First-principles data

DFT (r2SCAN) run on YSc2In3TeS5 (Cm) finished: theoretical density = 4.165 g/cc, avg. NN distance r_NN = 2.698 Å, lattice parameter along the a axis = 6.661 Å, cell parameter along the b axis = 11.68 Å, c lattice constant = 8.936 Å, lattice angle β of the conventional cell = 111.5 °